DFT results

* TiTaSi (titanium tantalum silicide) (Fddd, no. 70): r2SCAN density of states at the Fermi energy 0.66 per eV per atom
* Li4GaIrO6 (lithium gallium iridium oxide) (C2, no. 5): r2SCAN cell volume per atom 8.9 Å³ per atom